Computed values

tetragonal Zr2GeSiO8 (space group I-4) (+1.6% uniaxial strain along [100]) was studied in PBE, where its volume equals 10.5 Å³/atom.
Within PBE+D3(BJ), W2MoReS8 (space group P3m1) (-0.8% biaxial strain in the (11-20) plane) is found to have a volume of 17.0 Å³/atom.
monoclinic Mg2Cd2Se3Te (space group Cm) (-1.2% biaxial strain in the (001) plane) was studied in PBE+D3(BJ), where its volume equals 28.3 Å³/atom.
GaAlBSb3 (space group P3m1) was studied in PET-MAD-S 1.6 (machine-learned potential), where its volume equals 25.3 Å³/atom.
Within PBE, tetragonal ordered InP0.5Sb0.5 (space group P4/mmm) is found to have a volume of 25.7 Å³/atom.
orthorhombic PdCoPt3Ni3 (space group Pmm2) was studied in PBE, where its volume equals 13.4 Å³/atom.
Within SevenNet-0 (machine-learned potential), monoclinic FeCo2 (space group C2/m) is found to have a volume of 11.2 Å³/atom.
Within PET-OMat-S (machine-learned potential), tetragonal FeCo2Ni (space group P4/mmm) (+1% biaxial strain in the (100) plane) is found to have a volume of 11.1 Å³/atom.
Within PET-MAD-S 1.6 (machine-learned potential), GaAl4P5 (space group I-4m2) (-1% biaxial strain in the (001) plane) is found to have a volume of 20.3 Å³/atom.
Within MACE-MPA-0 (machine-learned potential), monoclinic In4PAs2Sb (space group Pm) (+1.5% biaxial strain in the (001) plane) is found to have a volume of 31.0 Å³/atom.
Within PBEsol, orthorhombic Zr5TiN6 (space group Pmmm) is found to have a volume of 11.4 Å³/atom.
Within PBE, Mg13Tm2Ni4Pb4 (space group I-42m) is found to have a volume of 21.9 Å³/atom.